Calculated properties

1. trigonal BaCu2GeS4 (No. 152): r2SCAN shifted to the HSE06 gap refractive index at 589 nm (E ⊥ c) 2.75, c-axis refractive index at 589 nm 2.72
2. rhombohedral Bi3K3O8Sn (No. 166): r2SCAN shifted to the HSE06 gap refractive index at 589 nm (E ⊥ c) 2.28, c-axis refractive index at 589 nm 2.05
3. NaCe2TaO6 (P21/c): r2SCAN+U shifted to the HSE06 gap refractive index (589 nm, 17° from c) 1.96, refractive index n_b at 589 nm 2.00, real part of the refractive index at 589 nm with the electric field 17° off the a axis 2.01
4. triclinic O8PbU3 (No. 2): r2SCAN+U shifted to the HSE06 gap refractive index at 589 nm for light polarized nearly perpendicular to the ab plane 2.56, real part of the refractive index at 589 nm with the electric field 16° off the a axis 2.64, n (λ = 589 nm, E at 16° to b) 2.97
5. AmBO3 (Pnma): r2SCAN shifted to the HSE06 gap n (E ∥ a, λ = 589 nm) 1.86, refractive index n_b at 589 nm 1.98, c-axis refractive index at 589 nm 2.06
6. tetragonal AlHgInSe4 (No. 82): r2SCAN+rVV10 shifted to the HSE06 gap refractive index at 589 nm (E ⊥ c) 2.95, c-axis refractive index at 589 nm 2.94
7. monoclinic K3Pu2Te6Y (No. 12): r2SCAN+rVV10 shifted to the HSE06 gap n(589 nm, E ⊥ ab) 2.38, n (E ∥ a, λ = 589 nm) 2.72, refractive index n_b at 589 nm 2.81
8. monoclinic C16H10CrO6S (No. 11): r2SCAN+rVV10 shifted to the HSE06 gap refractive index n_b at 589 nm 1.82, RI at 589 nm (almost normal to the bc plane) 2.05, refractive index (589 nm, 4° from c) 2.46
9. orthorhombic Ba3CuO9Sb2 (No. 36): r2SCAN shifted to the HSE06 gap n (E ∥ a, λ = 589 nm) 2.14, refractive index n_b at 589 nm 2.17, c-axis refractive index at 589 nm 2.13
10. hexagonal CaHIS (No. 186): r2SCAN+rVV10 shifted to the HSE06 gap refractive index at 589 nm (E ⊥ c) 1.95, c-axis refractive index at 589 nm 1.94
11. monoclinic Cs2PbS4Sn2 (No. 12): r2SCAN+rVV10 shifted to the HSE06 gap n(589 nm, E ⊥ ab) 2.65, n (E ∥ a, λ = 589 nm) 2.77, refractive index n_b at 589 nm 3.88
12. monoclinic C6H15N3O9 (No. 4): r2SCAN+rVV10 shifted to the HSE06 gap refractive index n_b at 589 nm 1.60, real part of the refractive index at 589 nm with the electric field 23° off the a axis 1.60, refractive index (589 nm, 33° from c) 1.65
13. trigonal KRhTe2 (No. 164): r2SCAN shifted to the HSE06 gap+SOC refractive index at 589 nm (E ⊥ c) 4.39, c-axis refractive index at 589 nm 2.90
14. monoclinic CuLi4O3 (No. 9): r2SCAN shifted to the HSE06 gap refractive index (589 nm, 7° from c) 1.74, refractive index n_b at 589 nm 1.90, RI at 589 nm (almost normal to the bc plane) 1.98
15. orthorhombic O12P4Sn (No. 60): r2SCAN shifted to the HSE06 gap n (E ∥ a, λ = 589 nm) 1.56, refractive index n_b at 589 nm 1.56, c-axis refractive index at 589 nm 1.59
16. triclinic Cl5Hg2Na (No. 1): r2SCAN+rVV10 shifted to the HSE06 gap refractive index (589 nm, 39° from c) 1.77, real part of the refractive index at 589 nm with the electric field 29° off the a axis 1.82, n (λ = 589 nm, E at 50° to b) 1.99